Simulation summary

CoCu3Al (space group I4mm), (110) surface, 3.8 Å film by HSE06 -> calculated Eg 0.00 eV
AuV4AsN2(11-20) slab (space group No. 187), 7.5 Å film by optPBE-vdW -> calculated Eg 0.00 eV
Zn3Sr2O5, (010)-oriented slab, about 8 Å thick (on the ordered crystal's own axes), with Hg for the outermost Zn by sX-LDA -> calculated Eg 1.87 eV
Bi2LuYO8 (space group No. 5) by HSE06 -> calculated Eg 2.37 eV
Ag2La2O5 (space group No. 12) by r2SCAN+D3(BJ) -> calculated Eg 0.00 eV
La2NiAl4Ge2 (space group I4/mmm), (101) surface, 16.6 Å film by HSE06 -> calculated Eg 0.00 eV
Sc5Ru4Rh (space group P4/mmm), (101) surface, 9.3 Å film by HISS -> calculated Eg 0.00 eV
SnTi4Te8(001) slab (space group No. 216), 5.6 Å film by PBEsol (remark: doubtful: the gap is so narrow that the bands may be crossed or inverted) -> calculated Eg 0.02 eV
InLaO(100) slab (space group No. 129), 6.1 Å film by HISS+SOC -> calculated Eg 0.00 eV
ScLa4(101) slab (space group No. 139), 7.2 Å film by LDA -> calculated Eg 0.00 eV
NiYSiN, (100)-oriented slab, about 7 Å thick (on the ordered crystal's own axes), with Fe for the outermost Ni by HSE06 -> calculated Eg 0.00 eV
NaSO4 (space group No. 2) by HISS -> calculated Eg 8.09 eV